compound	case	method	remark	result
O diffusion along the Σ9 (221)[1-10] symmetric tilt grain boundary in fcc Ag	-	DFT-r2SCAN	this method missed its lab check	ΔE_sub of O relative to the most stable O state there 0.39 eV; energy of interstitial O above the most favourable O configuration there 0.00 eV
O diffusion along the coincidence interface of Ir(111) with O-terminated α-quartz SiO2(0001)	13:4 coincidence cell, rotation angle 13.9°, SiO2 strained by -0.4% and -0.4%	RPBE	the same calculation in r2SCAN missed its lab check; an idealized interface	ΔE_sub of O relative to the most stable O state there 0.00 eV
O transport along the Σ11 (113)/[1-10] symmetric tilt grain boundary in face-centred cubic Ir	-	DFT-r2SCAN	this method missed its lab check	ΔE_sub of O relative to the most stable O state there 0.00 eV; energy of interstitial O above the most favourable O configuration there 0.49 eV